{"compound": "amorphous indium gallium oxide with an atomic In:Ga ratio of 3:1", "system": "In atom (bonded to 6 O; to 5 O without the defect; 2.64 Å from the defect) at an O vacancy (charge +2; the missing O was bonded to 3 In; nearest metals In at 2.3 Å, In at 2.5 Å, In at 2.6 Å, In at 2.6 Å and Ga at 3.5 Å)", "method": "r2SCAN", "remark": "such values missed their lab check, which had only other elements; a learned potential made the glass", "QCC C_Q for In-115 [MHz]": 116, "asymmetry parameter of the nuclear quadrupole interaction": 0.35}
{"compound": "F loss from adsorbed Mo(NH2)F6 to give Mo(NH2)F5* and F* on β-Mo2N(001) with Mo/N termination", "method": "r2SCAN+rVV10//rev-vdW-DF2", "remark": "the same calculation in rev-vdW-DF2 missed its lab check; may include the slab's own magnetism; the program warned about an electronic state", "forward barrier E_a,fwd, referenced to the adsorbed reactant [eV]": 0.15}